Computed values

PET-OMat-S (machine-learned potential) predicts that TlGaSe₂ (thallium gallium selenide) (I222, #23) (+1% [010] uniaxial strain) has a strain-induced change in total energy of 0.250 meV per atom and a uniaxial stress (+ tensile, − compressive) of 0.284 GPa. PBEsol+D3(BJ) predicts that wurtzite cadmium(II) selenide (P6₃mc, #186) (+1% [0001] uniaxial strain) has a lowest zone-center optical phonon frequency (negative if imaginary) of 22.70 cm⁻¹. PET-OMat-S (machine-learned potential) predicts that Si₃C₂Ge (P6₃mc, #186) has a G_VRH of 58.54 GPa, a Young's modulus (Voigt–Reuss–Hill average) of 153.7 GPa, a C11 of 217.3 GPa, a C12 of 86.17 GPa, a C13 of 96.64 GPa and a C33 of 240.9 GPa. DFT (PBEsol) gives LaYTa₂O₈ (P2, #3) (+1.6% [001] uniaxial strain) a mean atomic volume of 12.9 Å³ per atom.